{"formula": "rhombohedral PbZrMoO6", "sg": "R3m, rhombohedral", "xc": "DFT-r2SCAN", "net magnetic moment μ [μ_B/atom]": 0.00}